Calculated properties

DFT (r2SCAN) predicts that Fe₂Co (C2/m) has a DOS(E_F) of 0.34 per eV per atom.